Computed values

AlN in P63mc, ordered alloy with Ga on 1 of 4 Al sites, wurtzite structure, neutral Al3GaN4 cell of symmetry P3m1, Ga fills whole (0001) planes, in tension along [0001], other stresses relaxed | PBEsol | true tensile stress (at 1% tensile strain): 3.33 GPa | true tensile stress (at 2.5% tensile strain): 8.42 GPa | true tensile stress (at 5% tensile strain): 16.9 GPa | true tensile stress (at 7.5% tensile strain): 24.8 GPa | true tensile stress (at 10% tensile strain): 31.6 GPa | true tensile stress (at 12.5% tensile strain): 36.6 GPa
amorphous InGaZnO<sub>4</sub>, O atom (neighbours Zn at 1.86 Å (which has 3 O), Ga at 1.87 Å (4 O), Ga at 1.91 Å (4 O); 2.46 Å from the defect) at an O vacancy (charge 0; the missing O was bonded to 2 Ga and 2 Zn; nearest metals Ga at 1.4 Å, Zn at 1.6 Å, Zn at 2.3 Å, Ga at 2.4 Å and Zn at 3.5 Å) | r²SCAN ΔSCF (remark: not checked against measurements; a learned potential made the glass) | core-level O 1s binding-energy shift (relative to its element's mean in the defect-free film): 0.96 eV
bare WC(0001), ending in W, reaction Ru(EtCp)2 → C14H17Ru* + H* (by C-H scission; Ru(EtCp)2 = bis(ethylcyclopentadienyl)ruthenium), 0.88 nm² cell | r²SCAN+rVV10 (remark: crowded by its periodic images) | C-H distance at the transition state (a bond that the reaction breaks): 1.48 Å | lower bound on the transition state's imaginary frequency: 1117 cm-1 | zero-point correction to the transition-state energy (relative to the separated reactants): -0.40 eV
BN in F-43m, slip by 1/2[1-10] on (110) | PBEsol on r²SCAN geometries (remark: not checked against measurements; the true top may lie between two points) | unstable stacking fault energy (also relaxed sideways): 6236 mJ/m²
isolated neutral Cr–Co atom pair, lowest electronic state found, positive if the Co end is positive | scalar-relativistic r²SCAN | dipole moment (1.8 Å apart): -1.10 D | dipole moment (2 Å apart): -1.25 D
amorphous SiO<sub>2</sub> film surface with an areal OH density of 4.1/nm², reaction O-H* + HfCp(NMe2)3 → O-Hf(C5H5)(NMe2)2* + HNMe2 (HfCp(NMe2)3 = (cyclopentadienyl)tris(dimethylamido)hafnium) at a full inhibitor layer of butyltrihydroxysilane (bound by Si(nBu)(OH)3 + H* → SiC4H11O2* + H2O; 2.8 per nm²), 1.45 nm² cell, gas at 10 Pa | transition-state theory on rev-vdW-DF2//r²SCAN+rVV10 (remark: not checked against measurements; an unconfirmed saddle; one patch of a glass that a learned potential made; the separated products may be too high; the slab has a lower form; with estimated vibrations) | log10 of the net rate per site in s⁻¹, ignoring competing reactions (150 °C): -13.1 | log10 of the net rate per site in s⁻¹, ignoring competing reactions (250 °C): -11.6 | log10 of the net rate per site in s⁻¹, ignoring competing reactions (350 °C): -10.5
4-atom W cluster on TiN(111) terminated by a complete O layer at the positions of the next N layer, unreacted with the surface | RPBE (remark: the same calculation in r2SCAN+rVV10 missed its lab check; an idealized termination) | energy of the heaped or upright form less the flat-lying form: 0.25 eV
zinc-blende indium(III) phosphide, vacancy on P's site, charge +1, no free-carrier scattering, 1e20 defects/cm³ | PBEsol (partly with r²SCAN force constants) + T-matrix and Boltzmann transport (remark: the same calculation in r2SCAN missed its lab check on dopants that give free carriers; the defect's scattering is probably a little low; a lower structure may have been missed; this charge state may not be the stable one; rough, as an atom is too loosely held to be harmonic) | lattice thermal conductivity at 200 K: 14.2 W/(m K) | lattice thermal conductivity at 400 K: 9.17 W/(m K) | lattice thermal conductivity at 600 K: 6.80 W/(m K)
substitutional F on the O site in the TiN(001)/m-HfO<sub>2</sub>(010)/TiN(001) MIM stack, O-rich by 7.5 per nm², 10.0 Å from the electrode's outer plane at interface 1, in the monoclinic HfO2, at a site bonded to 3 Hf, 9.4×10¹³ per cm² | HSE06 (remark: one site in one model; not checked against measurements) | formation energy at the electrode's Fermi level (against F2 molecules and O2 molecules): -0.10 eV
gas-phase dissociative ionization e⁻ + RuCpH → RuH + Cp⁺ + 2 e⁻ | B2GP-PLYP-D3(BJ)//ωB97X-D3(BJ) (remark: not checked against measurements) | thermochemical threshold energy at 0 K: 12.26 eV
gas-phase ion-pair formation e⁻ + BMe2(NCO) → BMe2⁺ + NCO⁻ + e⁻ | B2GP-PLYP-D3(BJ)//ωB97X-D3(BJ) (remark: not checked against measurements) | thermochemical threshold energy at 0 K: 8.33 eV
bare monoclinic HfO<sub>2</sub>(-111), reaction HfCp(NMe2)3 → Hf(C5H5)(NMe2)2* + NMe2* (dissociative adsorption), 1.31 nm² cell | ωB97M-V//r²SCAN+rVV10 (remark: not checked against measurements) | reaction energy (from the separated reactants to the product): -3.28 eV | reaction energy (from the separated reactants to the product, at the best site found): -4.24 eV
0.25 ML O(hcp)/Ru(0001)-(2×2), Br atom (bonded to 3 Ru of the surface) of reacted HBr (split into Br (on Ru) and H (on Ru)), coverage 0.99 per nm² | PBEsol ΔSCF on r²SCAN+rVV10 geometries (remark: other products may be lower) | core-level Br 3d5/2 binding energy (from the Fermi level, calibrated to one measured line): 69.21 eV
oxygen vacancy in amorphous In–Ga–Zn–O (In:Ga:Zn = 10:1:1), 177-atom sample no. 1 | r2SCAN (remark: a learned potential made the glass; not checked against measurements; the RPA puts such levels lower in energy; the neutral vacancy may ionise in a larger cell) | transition level below conduction band (+2/0, between each charge's most stable site): -0.64 eV
gas-phase reaction CoCp(CO)2 + Si(OH)(NH2)3 → Co(OSi(NH2)3)(CO)2 + CpH, second reactant: a molecular model of a silanol on nitride; surface modeled: silicon nitride | ωB97X-D3(BJ) (remark: another of the model's groups binds in the highest saddle, which may lie too low) | activation entropy at 298 K and 1 bar (from separated reactants, singlet path): -202.9 J/(mol K) | zero-point contribution to the activation enthalpy (from separated reactants, singlet path): -9.1 kJ/mol
copper dialuminide (CuAl<sub>2</sub>) in I4/mcm, free-standing 1.84 nm thick (110) film, 17 atomic layers, both faces Al-terminated and cut 1.35 Å above the next Al layer, with 4.9 O atoms/nm² adsorbed in an ordered layer on the top face, 300 K, current along [001] | RPBE on rescaled r²SCAN geometries (remark: not checked against measurements) | ballistic conductance per width (Fermi level shifted by -0.2 eV): 15.6 G₀/nm | ballistic conductance per width (Fermi level shifted by -0.1 eV): 14.6 G₀/nm | ballistic conductance per width (Fermi level shifted by +0.1 eV): 15.3 G₀/nm | ballistic conductance per width (Fermi level shifted by +0.2 eV): 15.3 G₀/nm
the product complex of the gas-phase ligand exchange Rh(acac)3 + BH3 → RhH(acac)2 + BH2OC(CH3)(CHC(CH3)(O)), singlet; acac: acetylacetonate | PBE0-D3(BJ)//ωB97X-D3(BJ) (remark: not checked against measurements) | enthalpy at 298 K relative to the separated reactants: -166.7 kJ/mol
zinc-blende Si<sub>0.5</sub>Ge<sub>0.5</sub> in F-43m, vacancy on the Ge sublattice, an ordered alloy, net spin 0 μB at charge 0 and 1 μB at charge -1 | r2SCAN (remark: the same atoms are lower as another defect; the spin is unsure; such barriers missed their lab check, and real ones can be far lower) | Marcus capture barrier (electron capture at charge 0): 0.32 eV | Marcus capture barrier (hole capture at charge -1): 0.18 eV
clean Si0.25Ge0.75(001)-2×1, band of the antisymmetric Si-Cl stretch of Cl bonded to Si (one mode per cell) at the reacting site after the step SiH2Cl2(g) → SiHCl2* + H* (at the two atoms of one dimer (bare Si and bare Si)), 2.5 nm² cell | PBEsol (remark: the product may have lower forms) | harmonic wavenumber: 550 cm-1
isolated neutral Se–Sr atom pair, lowest electronic state found, relative to the separate atoms | scalar-relativistic CCSD(T) (remark: not checked against measurements; less sure, as one determinant describes the pair poorly) | interaction energy (1.4 Å apart): 36.04 eV
tantalum monoarsenide (TaAs) in I4<sub>1</sub>md, free-standing 1.28 nm diameter [110] nanowire, 36 atoms per repeat, as Ta18As18 | r2SCAN (remark: partly reconstructed from the ideal cut) | mean change in bond length on relaxing from the ideal cut: 5.0 % | largest distance between nuclei across the wire: 13.4 Å
amorphous In-Zn-O with In:Zn = 5:1, In atom (neighbours O at 2.08, 2.12, 2.19, 2.19, 2.22 and 2.29 Å; nearest metal In at 3.01 Å; 4.08 Å from the defect) at interstitial H (charge 0; as H on metal; nearest metals In at 2.0 Å, In at 2.1 Å, Zn at 3.1 Å, In at 3.2 Å and In at 3.5 Å) | r2SCAN (remark: a learned potential made the glass; the structure isn't a minimum in HSE06; this method's Ga and In couplings were 30 to 70% too small in two measured radicals; the isotropic part lacks core polarization; this form is never the stable one in HSE06) | isotropic ¹¹⁵In hyperfine coupling: -72.9 MHz | principal ¹¹⁵In hyperfine value (smallest in size): -63.1 MHz | principal ¹¹⁵In hyperfine value (middle in size): -76.7 MHz | principal ¹¹⁵In hyperfine value (largest in size): -78.8 MHz
Si vacancy near the interface of HfO2/SiO2 on Si0.75Ge0.25(001) strained to Si, 1.7 Å into the Si0.75Ge0.25 from interface 1, the upper (001) face of Si0.75Ge0.25 against SiO2, at a site bonded to 1 Ge + 3 Si | r2SCAN (remark: one site in one model; a nearby site is lower; a lower state of another sort isn't counted; includes a wider rearrangement of the stack; the same calculation in HSE06 missed its lab check) | effective correlation energy U (charge 0): 0.64 eV
dissociation of adsorbed CHOH into adsorbed HCO and adsorbed H on the Si-terminated (021) surface of C49-TiSi<sub>2</sub> (indexed with a < c < b) | optB88-vdW//rev-vdW-DF2 (remark: not checked against measurements) | reaction energy (each species adsorbed separately): -0.67 eV